{"formula": "missing oxygen atom with 2 added fluorine atoms near the interface of o-Hf0.5Zr0.5O2(100) on a-SiO2", "case": "1.9 angstroms inside the SiO2 (amorphous) from interface 1", "xc": "HSE06 hybrid DFT", "remark": "one site in one model; not checked against measurements", "binding energy (positive if bound) relative to 2 free F atoms (charge 0 before and after) [eV]": 8.96, "binding energy (positive if bound) relative to 2 free F atoms (Fermi level at mid-gap of orthorhombic Hf0.5Zr0.5O2) [eV]": 8.96, "binding energy (positive if bound) relative to 2 free F atoms (Fermi level at the CBM of orthorhombic Hf0.5Zr0.5O2) [eV]": 8.96}
{"formula": "an O vacancy with added 2 F near the interface of HfO2/SiO2 on Si(001) (model 2)", "case": "0.0 Å into the Si from interface 1, the upper (001) face of Si against SiO2", "xc": "HISS", "remark": "one site in one model; not checked against measurements", "binding energy (positive if bound) relative to 2 free F atoms (charge 0 before and after) [eV]": 9.78, "binding energy (positive if bound) relative to 2 free F atoms (Fermi level at the VBM of Si) [eV]": 9.78, "binding energy (positive if bound) relative to 2 free F atoms (Fermi level at mid-gap of Si) [eV]": 9.78, "binding energy (positive if bound) relative to 2 free F atoms (Fermi level at the CBM of Si) [eV]": 9.78}
{"formula": "V_O + 2 F near the m-HfO2(001)/a-SiO2 interface", "case": "6.2 angstroms inside the SiO2 (amorphous) from interface 1", "xc": "HISS", "remark": "one site in one model; not checked against measurements", "binding energy (positive if bound) relative to 2 free F atoms (charge 0 before and after) [eV]": 10.50, "binding energy (positive if bound) relative to 2 free F atoms (Fermi level at the CBM of monoclinic HfO2) [eV]": 10.50}
{"formula": "O vacancy with added 2 F near the interface of SiO2 on the polar faces of 4H-SiC", "case": "depth 5.0 Å from interface 1 into amorphous SiO2, 4H-SiC Si face (0001)", "xc": "HISS", "remark": "one site in one model; not checked against measurements", "binding energy (positive if bound) relative to 2 free F atoms (charge 0 before and after) [eV]": 11.80, "binding energy (positive if bound) relative to 2 free F atoms (Fermi level at the VBM of 4H-SiC) [eV]": 11.02, "binding energy (positive if bound) relative to 2 free F atoms (Fermi level at mid-gap of 4H-SiC) [eV]": 11.80, "binding energy (positive if bound) relative to 2 free F atoms (Fermi level at the CBM of 4H-SiC) [eV]": 11.80}
{"formula": "arsenic vacancy with 2 added fluorine atoms near the interface of Al2O3 on Ga-terminated GaAs(001)", "case": "interface 1 (cation-terminated upper (001) face of GaAs under Al2O3), 1.7 Å into GaAs", "xc": "HISS", "remark": "one site in one model; includes a wider rearrangement of the stack; not checked against measurements", "binding energy (positive if bound) relative to 2 free F atoms (charge -1 before and after) [eV]": 10.01}
{"formula": "an O vacancy with added 2 F near the interface of orthorhombic Hf0.5Zr0.5O2(100) on amorphous Al2O3", "case": "0.0 Å into the amorphous Al2O3 from interface 1", "xc": "HISS", "remark": "one site in one model; includes a wider rearrangement of the stack; not checked against measurements", "binding energy (positive if bound) relative to 2 free F atoms (charge +1 before and after) [eV]": 8.52}